DFT results

* hexagonal Nb$_5$N$_6$ (P6$_3$/mcm, no. 193), biaxial ε$_∥$ = -1.5%, (10$\bar{1}$0) plane: revPBE electronic density of states near the Fermi level (within about 0.4 eV) 0.283 states/eV per atom
* HfGe2SiO8 (Pm), +0.8% biaxial strain in the (001) plane: r²SCANh computed bandgap energy 3.41 eV
* Cs2F6InRb (Fm-3m): DFT-PBE volume per atom 22.3 A^3/atom
* cubic MnPt$_2$Al (Fm$\bar{3}$m, no. 225): DFT-PBE length of lattice vector a 6.195 Å, density 13.19 g/cm³, average nearest-neighbor distance ⟨d$_{NN}$⟩ 2.683 Å [lab value: a = 6.24 Å (L21, 298 K, some L10 also present)]